Calculated properties

optB88-vdW//rev-vdW-DF2 gives the reaction MoCp(CO)2(NO)* → MoCp(CO)2* + NO* on Mo(110) precovered with 6.8 O per nm² (surface cell area 1.75 nm²) (remark: the same calculation in rev-vdW-DF2 missed its lab check on clean surfaces' barriers; only an estimate, as no saddle converged) a transition-state energy referenced to the vapour-phase reactant of -4.16 eV and a transition-state energy relative to that on the clean surface, both referenced to the gas phase of 1.26 eV.
RPBE//rev-vdW-DF2 gives the reaction Al(CH3)3* → Al(CH3)2* + CH3* on Ru(10-15) precovered with 2.4 Me-amd per nm² (1.69 nm² cell, Me-amd: N,N'-dimethylacetamidinate) (remark: the barrier may be far too high, as the path may not begin at the reactant's lowest pose; any barrier to entering the layer is left out) a transition-state energy referenced to the vapour-phase reactant of 1.51 eV.
RPBE//rev-vdW-DF2 predicts that the elementary step Rh(CH$_2$CHCH$_2$)$_3$* → Rh(CH$_2$CHCH$_2$)$_2$* + CH$_2$CHCH$_2$* on Rh(111) at an I precoverage of 3.8 nm⁻² (surface cell area 1.57 nm²) (remark: any barrier to entering the layer is left out; only an estimate, as no saddle converged) has a transition-state energy referenced to the vapour-phase reactant of 1.07 eV.
rev-vdW-DF2 predicts that the reaction Ir(Me-amd)(CO)2* → Ir(CO)2* + Me-amd* on Ir(111) precovered with 11.2 Al per nm² (1.61 nm² cell, Me-amd: N,N'-dimethylacetamidinate) (remark: this method missed its lab check on clean surfaces' barriers; the surface itself rearranges; the search may have missed a lower arrangement of the layer) has a transition-state energy referenced to the vapour-phase reactant of -3.95 eV.